1. amorphous MoO3 with 4.1 OH per nm² (a model of molybdenum's native oxide), (dimethylamino)trimethylsilane adsorbed, 1.46 nm² cell, gas at 10 Pa: transition-state theory on optB88-vdW//r2SCAN+rVV10 (remark: not checked against measurements; a lower, reacted state exists; an electron probably moves on adsorption; one patch of a glass that a learned potential made; the adsorbed molecule is an ion) log10 of the equilibrium fractional coverage by the intact molecule, ignoring reactions (250 °C) -3.8
2. wurtzite GaN with Ca on 4.17% of the cation sites and Ta on 2.08% of the cation sites, stress-free, one quasi-random Ga45Ca2TaN48 cell, uniform polarization reversal through the layered hexagonal structure: PBEsol (remark: not checked against measurements) switching barrier 402.6 meV per formula unit, energy of the reversed state relative to the start, with the dopants left in place 0.7 meV per formula unit, spontaneous polarization (half the charge switched along c) 130.6 μC/cm²
3. reaction of H3PO4 with Ga(OH)2(H2O)–AsH2 (model compound for GaAs) that cleaves the Ga–As linkage in aqueous solution, 1 further explicit water, etchant at 1 mol/L, a path on which the metal first binds the new group: B3LYP-D4/C-PCM (remark: this method missed its lab check; the metal has fewer neighbors than in many solids, so may react far more easily than its film; the metal may hold too few waters; ωB97M-V's barriers on metals are below measured ones) Gibbs energy rise at 25 °C (between the two points that set ωB97M-V's barrier) 66.3 kJ/mol
4. gaseous [SrI2]2: PBE0-D3(BJ) shortest Sr-I distance (centre to ligand) 2.985 Å, longest Sr-I distance (centre to ligand) 3.303 Å, intrinsic atomic orbital charge on the central Sr 1.66 e, Bader charge on the central Sr 1.55 e, distance between the two central atoms 3.819 Å
5. Co(CO)3(NO)/Co(0001), clean surface, 1.19 intact molecules per nm²: r2SCAN+rVV10 shortest bond from adsorbate Co to surface Co 2.41 Å, shortest bond from adsorbate C to surface Co 1.87 Å, shortest bond from adsorbate N to surface Co 1.81 Å, largest change in Co-N bond length on adsorption 0.176 Å, largest change in Co-C bond length on adsorption 0.152 Å, largest change in C-O bond length on adsorption 0.056 Å
6. isolated neutral Co–Sn atom pair, lowest state identified, atoms colliding head-on, vs. initial relative kinetic energy: scalar-relativistic r2SCAN (remark: not checked against measurements; r2SCAN's free Co atom has a configuration that isn't the lowest in CCSD(T)) distance of closest approach (at 1 eV) 1.837 Å, distance of closest approach (at 3 eV) 1.750 Å, distance of closest approach (at 10 eV) 1.581 Å, distance of closest approach (at 30 eV) 1.359 Å, distance of closest approach (at 100 eV) 1.097 Å
7. single N-for-O substitution in a low-density model of amorphous InGaZnO4 at 4.75 g/cm³, O site with Ga–O = 1.83 Å and In–O = 2.10, 2.21 Å before defect formation: r2SCAN (remark: a learned potential made the glass; not checked against measurements, and a related check on crystals missed; a single hole may be bound too weakly; one site in one model) effective correlation energy U 1.16 eV
8. Sb_2 cluster supported on a WS2 monolayer, lowest-energy geometry found, no chemical reaction with the support: PBEsol (remark: the same calculation in r2SCAN+rVV10 missed its lab check) binding energy per atom against isolated adatoms (positive if bound) 1.62 eV, energy to detach one atom as an isolated adatom 3.24 eV, binding energy per atom against free atoms (positive if bound) 1.82 eV
9. tetragonal hafnium oxide, As-for-O substitution: r2SCAN with HSE06 band edges (remark: a further charge may be stable; this method missed its lab check) highest stable charge 7 e, lowest stable charge -1 e
10. H-covered Si(001)-(2×1) whose reaction site has one C atom directly underneath, reaction SiH4(g) + H* → SiH3* + H2(g) (exchange with a surface group; the molecule's Si atom gives one of its own H atoms to the leaving group, and takes the surface's) at a surface Si atom, surface cell area 2.36 nm²: ωB97M-V//r2SCAN+rVV10 with a CCSD(T) cluster correction (remark: not checked against measurements) activation barrier (from the adsorbed state) 2.59 eV, transition-state energy (relative to the separated reactants) 2.32 eV, reverse barrier (from the adsorbed products) 2.48 eV, overall barrier (largest rise from any state to a later one, desorption included) 2.59 eV
11. (2×2)-O_hcp/Ru(0001) at θ_O = 0.25, N atom (bonded to 2 C and Hf; one of 2 alike) of intact adsorbed HfCp(NMe2)3, at a coverage of 0.99/nm²: r2SCAN+rVV10 bond length N-C 1.45 Å, bond length N-Hf 2.08 Å, height above the adsorbate-free surface's top heavy atom 3.7 Å
12. two-dimensional SnSe monolayer with the SnS-type lattice, at -2% strain along the zigzag axis with the other axis held, in a form with no polar shift, on the polar form's lattice: r2SCAN (remark: not checked against measurements) energy relative to the polar form 146.02 meV per 4-atom cell
13. Si(111), with one H on each top Si atom, etch step (*Si)SiCl3 + Cl(g) → *Si• + SiCl4(g) (Cl• breaking the last Si-Si back bond), 1.15 nm² cell: HSE06-D3(BJ)//r2SCAN+rVV10 (remark: not checked against measurements) desorption energy of the gaseous product 0.50 eV
14. AlH(CH3)F on Al-terminated gamma-TiAl(110): rev-vdW-DF2 shortest bond from adsorbate Al to surface Al 2.68 Å, shortest bond from adsorbate Al to surface Ti 2.73 Å, shortest bond from adsorbate F to surface Al 1.86 Å, shortest bond from adsorbate H to surface Ti 1.87 Å, Al-C bond length within the adsorbate 1.97 Å, C-H bond length within the adsorbate 1.10 Å
15. the gas-phase reaction Ga(MeCp) → Ga + MeCp: a collision-limit estimate on CCSD(T)//PBE0-D3(BJ) (remark: not checked against measurements) log10 of an upper bound on the high-pressure rate constant in s⁻¹ (200 °C) -21.1, log10 of an upper bound on the high-pressure rate constant in s⁻¹ (300 °C) -14.5, log10 of an upper bound on the high-pressure rate constant in s⁻¹ (400 °C) -9.8
16. t-phase HfO2 (space group P42/nmc) with 12.5 cation% Lu and 12.5 cation% Ta, σ = 0, single SQS configuration, Hf24Lu4Ta4O64: LDA (remark: not checked against measurements) mean optical permittivity 5.24
17. ligand substitution [Ni(H2O)6]²⁺ + HPO4²⁻ ⇄ [Ni(HPO4)(H2O)5]⁰ + H2O in aqueous medium, ligand, in any protonation state: phosphate: PBE0-D3(BJ)/SMD//B3LYP-D4 with 12 explicit outer waters (remark: the same calculation in ωB97M-V/SMD missed its lab check; the method's mean absolute error on like measurements is 2.2 log units) log10 of the binding constant at 25 °C 6.2
18. epitaxial Mo strained to the in-plane lattice of Ta(110): rev-vdW-DF2 (remark: the same calculation in r2SCAN+rVV10 missed its lab check on wetting) energy per atom to add monolayer 1 from the unstrained bulk metal (negative if it wets) 0.10 eV, energy per atom to add monolayer 2 from the unstrained bulk metal 0.08 eV, energy per atom to add monolayer 3 from the unstrained bulk metal 0.08 eV, change in surface energy from the first monolayer, against the bulk metal 0.21 J/m², binding energy per atom of the first monolayer against free atoms (positive if bound) 6.66 eV, energy per atom to bury the first monolayer under the substrate's top layer -0.20 eV
19. the gas-phase reaction CH3OH → HCHO + H2: CCSD(T)//PBE0-D3(BJ) (remark: the same calculation in ωB97M-V missed its lab check on main-group barriers) activation enthalpy at 298 K (one step) 377.9 kJ/mol
20. trimethylsilylated α-cristobalite SiO2(101) (2.4 OSiMe3/nm², 2.4 OH/nm²), C atom (in C3H6O2; bonded to 3 H and C) of reacted EtCOOH (turned into C4H9O2 (with CH3 from the slab, on Si)), at a coverage of 0.61/nm²: r2SCAN ΔSCF on r2SCAN+rVV10 geometries (remark: not checked against measurements; one of several forms of this termination; other products may be lower) core-level C 1s binding-energy shift (relative to C bonded to 3 H and C in gaseous EtCOOH) -1.78 eV, initial-state part of the C 1s shift (relative to C bonded to 3 H and C in gaseous EtCOOH) -0.70 eV, final-state (screening) part of the C 1s shift (relative to C bonded to 3 H and C in gaseous EtCOOH) -1.08 eV
21. Ge (germanium), Al interstitial defect, q = +1: HSE06 (remark: from a small supercell, whose images affect the defect strongly) distance from Al to Ge (the 4 nearest Ge) 2.59 Å, stretching force constant between Al and Ge (the 4 nearest Ge) 4.1 eV/Å², distance from Al to Ge (the 5th to 10th nearest Ge) 2.88 Å, stretching force constant between Al and Ge (the 5th to 10th nearest Ge) 1.7 eV/Å²
22. SiCl4 on the (111) surface of rhodium: rev-vdW-DF2 shortest bond from adsorbate Cl to surface Rh 2.82 Å, longest Cl-Si bond length within the adsorbate 2.05 Å
23. gas-phase dissociation SnH2(OMe)2 → SnH(OMe)2 + H: r2SCAN-D4//ωB97X-D3(BJ) (remark: not checked against measurements) bond dissociation energy at 0 K 2.89 eV
24. gaseous Zn(NMe2): PBE0-D3(BJ) Zn-N distance (centre to ligand) 1.901 Å, intrinsic atomic orbital charge on the central Zn 0.63 e, Bader charge on the central Zn 0.44 e